First-principles data

DFT-PBEsol run on HfSnO4 (100) (space group Cmmm), thickness t = 13.6 Å finished: computed E_gap = 1.49 eV
HSE06@PBE run on BeZnO2 (space group Cm) finished: computed E_gap = 4.45 eV
DFT-HSE06 run on ScAgP2S6 (space group P-31c), sheet, 2 layers finished: computed E_gap = 3.02 eV
DFT-PBEsol run on InGaAlAs3 (space group Imm2), (010) surface, 6.2 Å film finished: computed E_gap = 0.16 eV
DFT-PBE run on La4S5O (010) (space group Cm), thickness t = 8.6 Å finished: computed E_gap = 2.39 eV
PW91 run on ordered Sn0.5Ge0.5O2 (010) (space group Cmmm), thickness t = 9.8 Å finished: computed E_gap = 0.87 eV
HSEsol run on Sc4AlInN6 (space group C2/m) finished: computed E_gap = 1.95 eV
revPBE run on Nb2WMo2 (100) (space group C2/m), thickness t = 13.0 Å finished: computed E_gap = 0.00 eV
rSCAN run on CSi3 (space group Cm) finished: computed E_gap = 0.00 eV
DFT-PBEsol run on FeCo2 (001) (space group I4/mmm), thickness t = 15.9 Å finished: computed E_gap = 0.00 eV
DFT-r2SCAN run on GaAl2SbAs2 (space group I-4m2) finished: computed E_gap = 1.33 eV
HSE06@PBE run on Sn2S3Se (space group Pm), sheet, 1 layer finished: computed E_gap = 1.78 eV
LDA (VWN) run on LiZn, (111)-oriented slab, roughly 11 Å in thickness, outermost Li sites occupied by Cu finished: computed E_gap = 0.00 eV
DFT-PBEsol run on ordered Ge0.4Si0.6 (100) (space group C2/m), hydrogen-terminated film, 9.8 Å thick finished: computed E_gap = 0.92 eV
DFT-PBE run on hexagonal gadolinia (0001), thickness t = 6.0 Å finished: computed E_gap = 2.88 eV; vs measured: bulk Gd2O3 (bixbyite, Ia-3): band gap 5.3 eV
DFT-PBE run on InGa2Al3Te6, atomically thin sheet finished: computed E_gap = 1.75 eV
DFT-PBEsol run on B33 HfNi (010), thickness t = 19.4 Å finished: computed E_gap = 0.00 eV
DFT (LDA) run on MoPt2-type VPt2 (space group Immm), (010) surface, 3.8 Å film finished: computed E_gap = 0.00 eV
DFT-PBE run on ZrTi2 (10-10) (space group P6/mmm), thickness t = 16.1 Å finished: computed E_gap = 0.00 eV
DFT (LDA) run on Ta2NbC3 (space group I4/mmm), (001) surface, 20.2 Å film finished: computed E_gap = 0.00 eV
HSEsol run on ordered Si0.625Ge0.375 (space group P-43m) finished: computed E_gap = 0.99 eV
PBE0@PBE run on zircon (ZrSiO4), (110) facet, thickness t = 7.1 Å finished: computed E_gap = 6.88 eV; vs measured: bulk ZrSiO4 (body-centred tetragonal, I41/amd): band gap 6.5 eV (approximate)
SCAN run on indium monoselenide (InSe) (space group Pnnm) finished: computed E_gap = 1.10 eV; vs measured: InSe (phase not stated): band gap 1.19 eV (single crystal, 293 K)
GLLB-SC run on CaMg2Sb2 (0001) (space group P-3m1), thickness t = 22.7 Å finished: computed E_gap = 2.25 eV
vdW-DF-C09 run on Na2CuF4 (space group P21/c) finished: computed E_gap = 0.52 eV
AM05 run on ordered AuZn0.75Cd0.25 (space group R-3m) finished: computed E_gap = 0.00 eV
PBEsol+D3(BJ) run on beta-silicon nitride (0001) (space group P6_3/m), thickness t = 7.3 Å finished: computed E_gap = 1.93 eV; vs measured: bulk Si3N4 (amorphous): band gap 5.0 eV (298 K)
HSE06@PBE run on Na2CdSnS4 (space group I-42m), (001) surface, 6.6 Å film finished: computed E_gap = 1.45 eV
DFT-PBEsol run on PtNiGeSi (100) (space group P2_1), thickness t = 4.9 Å finished: computed E_gap = 0.00 eV
DFT-r2SCAN run on face-centered cubic palladium (001), thickness t = 17.6 Å finished: computed E_gap = 0.00 eV; vs measured: bulk Pd (Fm-3m): band gap 0 eV (a metal, no gap)
DFT (LDA) run on Mo2Ga5 (100) (space group P4/mbm), thickness t = 13.7 Å finished: computed E_gap = 0.00 eV
AM05 run on caesium oxide (Cs2O) (space group R-3m), (11-20) facet, thickness t = 4.3 Å (remark: doubtful) finished: computed E_gap = 1.55 eV; vs measured: bulk Cs2O (R-3m): band gap 2.0 eV